DFT results

Calculations on gaseous Ir(PMe3)⁻ (singlet, anion of: (trimethylphosphine)iridium) with B2GP-PLYP-D3(BJ)//ωB97X-D3(BJ) (remark: a ground state's spin is unsure; more diffuse functions might bind the anion more; the ion is at best metastable) yield an electronic energy of the triplet relative to the singlet of 0.48 eV.